Formula; System; Theory; Remark; Energy of the transition state relative to the neutral site alone and HCl in the gas [eV]
ordinary Si–Si bond in the vicinity of the Si(001)/SiO2 interface; 0.2 Å into the amorphous SiO2 from interface 2, total charge 0, reaction: Si-Si + HCl → Si-Cl + H-Si; RPBE; "one path at one site in one model; an end point may not be fully relaxed; more than one step, with one saddle converged; not checked against measurements"; 3.57